bixbyite indium oxide, As dopant on an O site (As_O), charge +2, spin 1/2, about C1 symmetry, nucleus: In with 6 O at 2.10 to 2.24 Å, 3.27 Å from the atom with the most spin
functional: r2SCAN on HSE06 geometries
remark: this charge is never the stable one
¹¹⁵In nuclear quadrupole coupling constant: 165 MHz
Voronoi spin population of the atom: 0.002 electrons